When GeCSi6 in #146 is calculated with DFT-r2SCAN (remark: doubtful: the reference from which the result counts may be unsound), the E_mix (ref. GeSi3 and CSi3, both R-3) is 140.3 meV per atom.